DFT results

N_O in a-InGaZnO4 (cooling rate 270 K/ps), charge 0, with N bonded to Ga at 1.92 Å, Zn at 1.98 Å, Zn at 2.03 Å, Zn at 2.09 Å
functional: r2SCAN meta-GGA
remark: a learned potential made the glass
net Bader charge of that nitrogen atom: -1.28 e